Computed values

According to GGA-PBEsol, Ga3AsBi2 in P4/mmm, No. 123 has a frequency of the lowest Γ-point optical mode (negative values denote imaginary frequencies) of 19.40 cm⁻¹.

According to PET-OMat-S (machine-learned potential), CaOsCoC2 in I-4m2, No. 119 has a frequency of the lowest Γ-point optical mode (negative values denote imaginary frequencies) of 87.21 cm⁻¹.